Calculated properties

TiNi2Ga (space group P4/mmm), (110) surface, 6.4 Å film | HSE12+SOC (remark: doubtful) | DOS near EF (about ±0.2 eV) 0.504 states/eV per atom
HfAgZn, (100)-oriented film, ~8 Å thick, indexed on the ordered crystal's axes | DFT-HSE06 | DOS near EF (about ±0.2 eV) 0.529 states/eV per atom